Computed values

According to GGA-PBEsol, a (111) film of AuCu3 (about 11 Å thick, with Pd for the outermost Cu) has an average nearest-neighbor distance of 2.606 Å, a geometric thickness (center to center of the outermost atoms) of 8.809 Å and a distance from a substituent to the closest unsubstituted atom of the slab of 2.625 Å.